With ωB97X-D3(BJ), we obtain for gaseous GeCl3(NCO)⁻ (doublet, anion of: trichloro(isocyanato)germane) a largest Cl–Ge–N bond angle of 100 deg.

With ωB97X-D3(BJ), we obtain for gaseous GeCl3(NHtBu) (name: (tert-butylamino)trichlorogermane) a largest Cl–Ge–N bond angle of 116 deg.

Calculations on gaseous GeCl3(NEtMe) (name: trichloro(ethylmethylamino)germane) with ωB97X-D3(BJ) yield a largest Cl–Ge–N bond angle of 114 deg.

Calculations on gaseous GeCl3(NCO)⁺ (doublet, cation of: trichloro(isocyanato)germane) with ωB97X-D3(BJ) yield a largest Cl–Ge–N bond angle of 104 deg.